Calculations on Fe₃W in Pm3̄m with r2SCAN yield a mean density of states in a window of roughly ±0.2 eV centred on E_F of 0.569 states/eV per atom, a ⟨v_F⟩ of 3.581 10⁵ m/s, a degree of spin polarisation around E_F of -67.64 % and a largest on-site spin moment of 1.611 Bohr magnetons.